Computed values

cubic Pd2NiZn in No. 225, palladium-site silver (Ag_Pd), 1-in-16 replacement by PBEsol+DMFT -> max. long-lived d moment (PM state) 0.808 μ_B, maximum equal-time d-shell moment 1.021 μ_B
hexagonal MnCrIr6 in No. 187 by PBEsol+DMFT -> max. long-lived d moment (PM state) 1.767 μ_B, maximum equal-time d-shell moment 2.667 μ_B, effective mass enhancement 1.872
rhombohedral Fe3GaAl in No. 166 by PBEsol+DMFT -> max. long-lived d moment (PM state) 1.216 μ_B, maximum equal-time d-shell moment 2.059 μ_B
tetragonal VSn in No. 139 by PBEsol+DMFT -> max. long-lived d moment (PM state) 0.292 μ_B, maximum equal-time d-shell moment 1.925 μ_B, effective mass enhancement 1.317
BaSrNiO4 in Cmcm by PBEsol+DMFT -> max. long-lived d moment (PM state) 0.118 μ_B, maximum equal-time d-shell moment 1.217 μ_B
LaRhGa in P4/nmm, neutral La vacancy, 24-atom cell by PBEsol+DMFT -> max. long-lived d moment (PM state) 0.042 μ_B, maximum equal-time d-shell moment 1.206 μ_B
cubic Nb3Al2C in No. 213, aluminum-site nickel (Ni_Al), 1-in-8 replacement by PBEsol+DMFT -> max. long-lived d moment (PM state) 0.050 μ_B, maximum equal-time d-shell moment 1.700 μ_B
ScZrCoZn in F-43m by PBEsol+DMFT -> max. long-lived d moment (PM state) 0.390 μ_B, maximum equal-time d-shell moment 1.511 μ_B